Q: What does HSE06 ΔSCF on r2SCAN+rVV10 geometries give for an F atom (bonded to 2 Al of the surface) of reacted F2 (split into 2 × F (on Al)) on clean (10-10)-oriented AlN surface (coverage 1.08 per nm²) (remark: its lab check passed, but had no case like this; other products may be lower)?
A: The F 1s core ionization energy (relative to the vacuum level of the surface with no adsorbate, calibrated using one experimental peak) is 691.53 eV.

Q: What does HSE06 ΔSCF on r2SCAN+rVV10 geometries give for an F atom (bonded to Si of the surface; F-surface Si 1.58 Å) of reacted CF4 (split into CF2 (on N) and 2 × F (on Si)) on pristine β-Si3N4(0001) (coverage 0.67 per nm²) (remark: its lab check passed, but had no case like this; the surface is metastable, as it has a lower form; other products may be lower)?
A: The F 1s core ionization energy (relative to the vacuum level of the surface with no adsorbate, calibrated using one experimental peak) is 690.94 eV.